Calculated properties

crystal, space group, case, theory, remark, result
cubic Sr₂RuAlO₆, No. 225, +0.5% (001) biaxial strain, PBEsol+DMFT, not the ground state, largest lasting moment of a d shell in the paramagnet 2.293 μB; largest instantaneous moment of a d shell 2.617 μB
rhombohedral ordered Ba₀.₅Ca₀.₅S, No. 166, -, r²SCAN, -, formation energy -2.4 eV/atom